Simulation summary

Crystal, Case, Theory, Remark, Result
amorphous oxide with a metal composition of In:Ga:Zn = 1:3:6, "Zn atom (bonded to 4 O; 2.47 Å from the defect) at interstitial H (charge -1; as a hydroxyl; nearest metals Zn at 2.5 Å, Zn at 2.5 Å, Zn at 2.6 Å, Zn at 2.8 Å and Zn at 3.0 Å)", DFT-r2SCAN, "such values missed their lab check; a learned potential made the glass; it may ionize in a larger cell; metals trap two of the electrons, and in HSE06 such forms are almost never as stable as charge +1", zinc-67 quadrupolar coupling C_Q -20.1 MHz; EFG asymmetry parameter η 0.61
amorphous In-Ga-Zn oxide (In:Ga:Zn = 2:1:1), "Zn atom (bonded to 4 O; 2.15 Å from the defect) at an O vacancy holding one H (charge -1; as H on metal; the missing O was bonded to 1 Ga and 2 Zn; nearest metals Zn at 1.6 Å, Ga at 1.6 Å, Zn at 2.2 Å, Zn at 2.6 Å and In at 3.3 Å)", HSE06 on r2SCAN geometries, "such values missed their lab check; a learned potential made the glass; the structure isn't a minimum in HSE06; it may ionize in a larger cell; metals trap two of the electrons, and in HSE06 such forms are almost never as stable as charge +1", zinc-67 quadrupolar coupling C_Q -29.0 MHz
amorphous oxide with a metal composition of In:Ga:Zn = 4:2:3, "Zn atom (bonded to 4 O at 1.90 to 2.35 Å), quenched, defect-free, sample ID 4", r2SCAN with semicore states, such values missed their lab check; a learned potential made the glass, zinc-67 quadrupolar coupling C_Q 32.2 MHz
amorphous oxide with a metal composition of In:Ga:Zn = 5:1:3, "Zn atom (bonded to 4 O; 3.27 Å from the defect) at interstitial H (charge -1; as H on metal; nearest metals Zn at 1.6 Å, Zn at 1.7 Å, Zn at 2.9 Å, In at 2.9 Å and Ga at 3.0 Å)", DFT-r2SCAN, such values missed their lab check; a learned potential made the glass; usually not the lowest form at this charge, zinc-67 quadrupolar coupling C_Q 27.4 MHz; EFG asymmetry parameter η 0.48